Computed values

K2NaPaO4 (P2/m); r2SCAN; mean Bader atomic volume of potassium 19.1 Å3; mean Bader atomic volume of sodium 8.5 Å3; mean Bader atomic volume of protactinium 16.4 Å3; mean Bader atomic volume of oxygen 17.0 Å3
F₈Li₂PuU (I4̄); r2SCAN+U shifted to the HSE06 gap; real part of the refractive index at 589 nm with the electric field perpendicular to c 1.46; index of refraction for c-polarized light (589 nm) 1.33